Within transition-state theory on r2SCAN+rVV10, the reaction [C4H10O3P]* + Mo(PhEt)2 → [C4H10O3P]Mo(PhEt)* + PhEt (Mo(PhEt)2 = bis(ethylbenzene)molybdenum) at a full inhibitor layer of butylphosphonic acid (bound by BuPO3H2 → PC4H10O3* + ½ H2; 5.9 per nm²), less one molecule per cell, on pristine Mo(110) (cell footprint 1.54 nm², gas pressure set to 10 Pa) (remark: not checked against measurements; from a constrained structure, not a true saddle; its electronic state is in doubt; the reference layer relaxed to a lower form; with estimated vibrations) is found to have a log k (base 10, k in s⁻¹) for the surface reaction from the adsorbed state at 250 °C of -37.6.
The reaction CCTBA → Co2(CO)6* + C6H10* (CCTBA = dicobalt hexacarbonyl tert-butylacetylene) at a full inhibitor layer of butanethiol (bound by BuSH → C4H9S* + ½ H2; 5.6 per nm²) on bare TiN(100) surface (cell footprint 1.78 nm², gas pressure set to 10 Pa) was studied in transition-state theory on optB88-vdW//r2SCAN+rVV10 (remark: not checked against measurements; a structure isn't fully relaxed; a surface atom is drawn up, over an unknown barrier; from a constrained structure, not a true saddle; its electronic state is in doubt; the reference layer relaxed to a lower form; with estimated vibrations), where its log k (base 10, k in s⁻¹) for the surface reaction from the adsorbed state at 250 °C equals -51.6.
The reaction HfCl4 → HfCl3* + Cl* at a full inhibitor layer of (dimethylamino)trimethylsilane (bound by SiMe3(NMe2) → SiMe3(NMe2)*; 0.9 per nm²) on amorphous Al2O3 with 7.2 F per nm² (1.11 nm² cell, gas at 10 Pa) was studied in transition-state theory on optB88-vdW//r2SCAN+rVV10 (remark: not checked against measurements; from a constrained structure, not a true saddle; one patch of a glass that a learned potential made; the slab has a lower form; with estimated vibrations), where its log k (base 10, k in s⁻¹) for the surface reaction from the adsorbed state at 250 °C equals 6.3.
Within transition-state theory on optB88-vdW//r2SCAN+rVV10, the reaction HfCl4 → HfCl3* + Cl* at a full inhibitor layer of 1,2,4-triazole (bound by triazole + OH* → C2H2N3* + H2O; 4.2 per nm²) on amorphous HfO₂ with 6.7×10¹⁴ OH/cm² (cell footprint 1.19 nm², gas pressure set to 10 Pa) (remark: not checked against measurements; one patch of a glass that a learned potential made; with estimated vibrations) is found to have a log k (base 10, k in s⁻¹) for the surface reaction from the adsorbed state at 250 °C of -9.9.
The reaction Ru(tmm)(CO)3 → Ru(tmm)(CO)2* + CO* (Ru(tmm)(CO)3 = tricarbonyl(trimethylenemethane)ruthenium) at a full inhibitor layer of pivalic acid (bound by tBuCOOH → C5H9O2* + ½ H2; 3.4 per nm²) on pristine Cu(111) (cell footprint 1.48 nm², gas pressure set to 10 Pa) was studied in transition-state theory on rev-vdW-DF2//r2SCAN+rVV10 (remark: not checked against measurements; an unconfirmed saddle; the inhibitors move aside, over an unknown barrier; with estimated vibrations), where its log k (base 10, k in s⁻¹) for the surface reaction from the adsorbed state at 250 °C equals -13.5, its log10 of the back-reaction rate constant in s⁻¹ at 250 °C equals 2.1 and its log10(r_fwd / s⁻¹) per site at 250 °C, reverse reaction neglected equals -24.1.
Within transition-state theory on rev-vdW-DF2//r2SCAN+rVV10, the reaction HfCp(NMe2)3 → Hf(C5H5)(NMe2)2* + NMe2* (HfCp(NMe2)3 = (cyclopentadienyl)tris(dimethylamido)hafnium) at a full inhibitor layer of butyltrihydroxysilane (bound by Si(nBu)(OH)3 → SiC4H11O3* + ½ H2; 5.4 per nm²), less one molecule per cell, on pristine W(110) (cell footprint 1.48 nm², gas pressure set to 10 Pa) (remark: not checked against measurements; from a constrained structure, not a true saddle; the reference layer relaxed to a lower form; with estimated vibrations) is found to have a log k (base 10, k in s⁻¹) for the surface reaction from the adsorbed state at 250 °C of -78.2.
The reaction HfCl4 → HfCl3* + Cl* at a full inhibitor layer of CF3C2H4SH (bound by CF3C2H4SH → C3H4SF3* + ½ H2; 5.7 per nm²) on pristine Ru(0001) (cell footprint 1.57 nm², gas pressure set to 10 Pa) was studied in transition-state theory on optB88-vdW//r2SCAN+rVV10 (remark: not checked against measurements; an inhibitor lifts off the surface, over an unknown barrier; from a constrained structure, not a true saddle; includes a rearrangement of the surface; the inhibitors move aside, over an unknown barrier; the top may be a constrained point on the way into the layer; with estimated vibrations), where its log k (base 10, k in s⁻¹) for the surface reaction from the adsorbed state at 250 °C equals -18.5.
Within transition-state theory on HSE06-D3(BJ)//r2SCAN+rVV10, the reaction Mo(cht)(CO)2* + H2 → MoH(CO)2(cht·H)* (with further changes of bonds) on product state of Mo(cht)(CO)₃ → Mo(cht)(CO)₂* + CO on amorphous Ta₂O₅ with 4.7 OH per nm² (cell footprint 1.27 nm², gas pressure set to 10 Pa) (remark: not checked against measurements; a higher saddle may lie on the way; one patch of a glass that a learned potential made; other bonds change too; the slab has a lower form) is found to have a log k (base 10, k in s⁻¹) for the surface reaction from the adsorbed state at 250 °C of -2.9.
The reaction N-H* + MoCp2H2 → N-MoH2(C5H5)* + CpH (MoCp2H2 = bis(cyclopentadienyl)dihydridomolybdenum) at a full inhibitor layer of acetic acid (bound by AcOH + NH2* → C2H3O2* + NH3; 4.3 per nm²) on amorphous Si3N4 with 4.3 NH2 and 4.3 NH per nm² (1.16 nm² cell, gas at 10 Pa) was studied in transition-state theory on HSE06-D3(BJ)//r2SCAN+rVV10 (remark: not checked against measurements; from a constrained structure, not a true saddle; its edge-sharing tetrahedra may be unusually reactive; one patch of a glass that a learned potential made; the slab has a lower form; with estimated vibrations), where its log k (base 10, k in s⁻¹) for the surface reaction from the adsorbed state at 250 °C equals -22.8.
The reaction O-[C5H10F3Si]* + MoO2Cl2 → O-MoOCl2(O[C5H10F3Si])* at a full inhibitor layer of (dimethylamino)dimethyl(3,3,3-trifluoropropyl)silane (bound by SiMe2(C2H4CF3)(NMe2) + H* → SiC5H10F3* + C2H7N; 2.1 per nm²), less one molecule per cell, on amorphous SiO2 with 4.1 OH per nm² (1.45 nm² cell, gas at 10 Pa) was studied in transition-state theory on optB88-vdW//r2SCAN+rVV10 (remark: not checked against measurements; one patch of a glass that a learned potential made; the slab has a lower form; with estimated vibrations), where its log k (base 10, k in s⁻¹) for the surface reaction from the adsorbed state at 400 °C equals 0.5.
Within transition-state theory on HSE06-D3(BJ)//r2SCAN+rVV10, the reaction HfCl4 → HfCl3* + Cl* at a full inhibitor layer of (dimethylamino)trimethylsilane (bound by SiMe3(NMe2) + H* → SiC3H9* + C2H7N; 2.8 per nm²) on OH-covered wurtzite CoO(0001) (5.7 bridging OH/nm²) as a model for the native oxide on Co (cell footprint 1.40 nm², gas pressure set to 10 Pa) (remark: not checked against measurements; with estimated vibrations) is found to have a log k (base 10, k in s⁻¹) for the surface reaction from the adsorbed state at 250 °C of -1.5.
Within transition-state theory on optB88-vdW//r2SCAN+rVV10, the reaction Ru(C5H5)* + H2 → RuH(C5H5)* + H* (with that H on an atom that held the fragment) on amorphous WO3 with 4.1 OH per nm² (a model of tungsten's native oxide), carrying the product of O-H* + RuCp2 → O-Ru(C5H5)* + CpH (1.46 nm² cell, gas at 10 Pa) (remark: not checked against measurements; one patch of a glass that a learned potential made; the path was followed in a higher electronic state; the precursor's own reaction is doubtful) is found to have a log k (base 10, k in s⁻¹) for the surface reaction from the adsorbed state at 250 °C of -2.1.